Q: What does r2SCAN+rVV10 give for C30H26MnN4O4S2 (space group P-1, no. 2)?
A: The saturation magnetization is 0.086 T.

Q: What does r²SCAN give for Pd6BiSb2 (space group P-62m)?
A: The G is 20.3 GPa, the modulus of elasticity in tension is 57.9 GPa, the transverse contraction ratio is 0.42, the density ρ is 11.3 g/cm³, the hydrostatic bulk modulus is 122 GPa and the AU is 0.34.

Q: What does r²SCAN give for ScCoZn (space group P-62m, no. 189)?
A: The formation enthalpy is -0.20 eV/atom.

Task: estimate the r²SCAN result for La2Y3Mg2 (space group Cmmm, no. 65).
Answer: La 5d contribution to N(EF) in states per eV per La atom 1.24, La 4f contribution to N(EF) in states per eV per La atom 0.11 and Y 4d contribution to N(EF) in states per eV per Y atom 0.87

Q: What does r2SCAN+rVV10 give for C5H6O4Zn (space group P2/c, no. 13)?
A: The H–C nearest-neighbor distance is 1.09 Å, the C–O nearest-neighbor distance is 1.26 Å and the Zn–O nearest-neighbor distance is 1.95 Å.

Q: What does r²SCAN give for ZnIn2Ga2 (space group P4/mbm, no. 127)?
A: The ε1 at 633 nm is -43 and the Im(ε) at 633 nm is 22.

Q: What does r²SCAN give for Mn2Ni3Ga (space group P-3m1, no. 164)?
A: The intensity reflection coefficient at 450 nm is 39 %, the intensity reflection coefficient at 550 nm is 45 %, the intensity reflection coefficient at 633 nm is 48 % and the intensity reflection coefficient at 650 nm is 48 %.

Q: What does r²SCAN give for Cu(O2)F (space group Pmn21, no. 31)?
A: The largest sphere-integrated spin magnetic moment is 0.51 μB, the average spin splitting within 1 eV below the valence band maximum is 0.069 eV, the mean spin-splitting energy over the first 1 eV of the unoccupied bands is 0.049 eV and the energy of the lowest competing magnetic order relative to the lowest altermagnetic order is 3.8 meV per magnetic atom.

Task: estimate the r²SCAN result for Y7Cu3 (space group P63mc, no. 186).
Answer: volume scaling exponent of the magnetic moment 0.28 and hydrostatic bulk modulus 52.6 GPa

Task: estimate the r²SCAN result for Hf2PdAu6 (space group C2/m).
Answer: absorptive part ε2 of the interband dielectric function averaged from 800 to 2500 nm 33

Task: estimate the r2SCAN+rVV10 result for Se2F (space group P1, no. 1).
Answer: K0 18 GPa

Task: estimate the r²SCAN result for MnRuP (space group P-62m, no. 189).
Answer: mean atoms-in-molecules (AIM) charge on Mn 0.97 e, mean atoms-in-molecules (AIM) charge on Ru -0.24 e and mean atoms-in-molecules (AIM) charge on P -0.73 e

Q: What does r²SCAN give for Pd9InAl2 (space group P4/mmm)?
A: The formation enthalpy is -0.56 eV/atom.

Q: What does r2SCAN+rVV10 give for CsNaSn2Br6 (space group R3, no. 146)?
A: The energy above hull (E_hull) is 62 meV atom⁻¹, the E_coh is 3.02 eV/atom, the density ρ is 3.97 g/cm³ and the formation energy per atom including spin-orbit coupling is -1.235 eV/atom.

Q: What does r2SCAN+rVV10 give for Cu2BeGeTe4 (space group I-4)?
A: The calculated Eg^dir is 0.49 eV and the calculated Eg (with SOC) is 0.00 eV.

Q: What does r²SCAN give for MoNi5 (space group P-62m, no. 189)?
A: The average QTAIM atomic volume of Mo is 12.8 Å^3 and the average QTAIM atomic volume of Ni is 10.9 Å^3.